DFT results

Formula  Symmetry  Case  Method  Remark  Result
4H-SiC  -  vanadium on the Si site paired with a native C interstitial, 4H polytype, charge 0, spin 1/2, on the quasi-cubic site of Si, about Cs symmetry, nucleus: C with 3 Si at 1.85 to 1.86 Å and 1 V at 1.97 Å, 1.97 Å from the atom with the most spin, mean of 2 alike  PBEsol on HSE06 geometries  -  isotropic ¹³C hyperfine coupling a -7.07 MHz; axial ¹³C hyperfine coupling b (A∥ = a + 2b) 2.04 MHz; net spin on the atom (in its Voronoi cell) 0.011 electrons
C  Fd-3m  Mg on C's site next to interstitial H, charge 0, spin 1/2, about Cs symmetry, nucleus: C with 3 C at 1.46 to 1.53 Å and 1 Mg at 1.80 Å, with the most spin, mean of 2 alike  r2SCAN on HSE06 geometries  in a test radical the isotropic part was over 25% off the all-electron value  isotropic ¹³C hyperfine coupling a 51.1 MHz; axial ¹³C hyperfine coupling b (A∥ = a + 2b) 38.0 MHz